TaTi3Mo2Pt2 (I4mm, tetragonal) by DFT (r2SCAN) -> density of states within about 0.4 eV of the Fermi energy 0.626 states/eV per atom, mixing enthalpy with respect to P4/mmm Ti2MoPt and P4/mmm Ta2MoPt -18.24 meV/atom
WMo2Ru5 (Fmm2) by DFT (LDA) -> density of states within about 0.4 eV of the Fermi energy 0.845 states/eV per atom
Mo2C (P-31m, trigonal), lead incorporated on the molybdenum sublattice, 1 in 18 by DFT (r2SCAN) -> density of states within about 0.4 eV of the Fermi energy 0.572 states/eV per atom
Sr2AgGa (P4/mmm), neutral Ga vacancy, 32-atom cell by SOGGA11 -> density of states within about 0.4 eV of the Fermi energy 0.703 states/eV per atom
YPdZn (P31m, trigonal), gallium incorporated on the zinc sublattice, 1 in 9 by DFT (r2SCAN) -> density of states within about 0.4 eV of the Fermi energy 0.618 states/eV per atom
Mg6Rh2Pt (P-3m1, trigonal), iridium incorporated on the platinum sublattice, 1 in 4 by OFR2 -> density of states within about 0.4 eV of the Fermi energy 0.315 states/eV per atom
Ti2NbIn (P4/mmm, tetragonal), neutral titanium-site vacancy, 32-atom cell by DFT (r2SCAN) -> density of states within about 0.4 eV of the Fermi energy 1.031 states/eV per atom
NbWGeSi3 (P4mm, tetragonal), neutral germanium-site vacancy, 24-atom cell by DFT (PBEsol) -> density of states within about 0.4 eV of the Fermi energy 0.436 states/eV per atom
Hf2VN3 (P-3m1, trigonal), tantalum incorporated on the vanadium sublattice, 1 in 4 by r2SCAN+SOC (remark: doubtful) -> density of states within about 0.4 eV of the Fermi energy 0.438 states/eV per atom
YHf2Zr3N6 (P-1, triclinic), neutral zirconium-site vacancy (site 2 of 2), 36-atom cell by r2SCAN+SOC -> density of states within about 0.4 eV of the Fermi energy 0.244 states/eV per atom
ScTiPd6 (P4/mmm, tetragonal) by optB88-vdW (remark: doubtful) -> density of states within about 0.4 eV of the Fermi energy 0.561 states/eV per atom
rock salt InAs, molybdenum incorporated on the indium sublattice, 1 in 16 by DFT (PBEsol) (remark: doubtful) -> density of states within about 0.4 eV of the Fermi energy 0.447 states/eV per atom
D022 TaAl3 (I4/mmm, tetragonal), niobium incorporated on the tantalum sublattice, 1 in 9 by DFT (r2SCAN) -> density of states within about 0.4 eV of the Fermi energy 0.155 states/eV per atom
Ni2CuBi4 (P21/m, monoclinic) by DFT (r2SCAN) (remark: doubtful: the cells may differ in a second way, such as a distortion that only some of them made, so their differences needn't come from the stated change) -> density of states within about 0.4 eV of the Fermi energy 0.355 states/eV per atom
Zr4V2C3N3 (P3m1) by r2SCAN+rVV10 (remark: doubtful) -> density of states within about 0.4 eV of the Fermi energy 0.402 states/eV per atom, spin polarisation in the vicinity of the Fermi level 17.58 %, maximum local spin moment 1.563 μ_B
Ta2Mo9 (P-1) by r2SCAN+D3(BJ)-ATM+SOC -> density of states within about 0.4 eV of the Fermi energy 0.470 states/eV per atom